Calculated properties

Q: What does a collision-limit estimate on PBE0-D3(BJ) give for the gas-phase reaction AlEtCl2 → AlCl2 + Et (remark: not checked against measurements)?
A: The log10 of an upper bound on the high-pressure rate constant in s⁻¹ (200 °C) is -15.0, the log10 of an upper bound on the high-pressure rate constant in s⁻¹ (300 °C) is -9.0 and the log10 of an upper bound on the high-pressure rate constant in s⁻¹ (400 °C) is -4.8.

Q: What does r2SCAN+rVV10 give for the etch step (*O)3SiF + HF(g) + H2O(g) → (*O)2SiF2 + *OH + H2O(g) (HF breaking the Si-O back bond, with H2O as the proton's relay) on amorphous SiO$_{2}$ surface bearing 1.4 free OH groups per square nanometer (Si site with initial bond lengths Si-F 1.58 Å and Si-O 1.62, 1.64, 1.66 Å, breaking the 1.66 Å bond, 1.45 nm² cell) (remark: this method missed its lab check on barriers; one patch of a glass that a learned potential made; one site of one small amorphous model; the surface is metastable, as it has a lower form)?
A: The transition-state energy (relative to the separated reactants) is -0.83 eV and the reverse barrier (from the adsorbed products) is 1.67 eV.

Task: estimate the r2SCAN-D4//ωB97X-D3(BJ) result for dissociative electron ionisation of an isolated SnCl(NH$_{2}$)$_{2}$ molecule into SnCl(NH$_{2}$)⁺, neutral NH$_{2}$ and 2 outgoing electrons (remark: not checked against measurements).
Answer: thermochemical threshold energy at 0 K 10.17 eV

Q: What does DD-PBE0 give for an interstitial O$_{2}$ molecule in a-InGaZnO of composition In:Ga:Zn = 4:2:3 (at a site beside a void where it rests at charge 0 as a triplet O2 molecule, with O bonded to Zn at 2.35 Å, and O bonded to Zn at 2.41 Å) (remark: a learned potential made the glass; not checked against measurements, and a related check on crystals missed; one site in one model)?
A: The effective correlation energy U is 0.71 eV.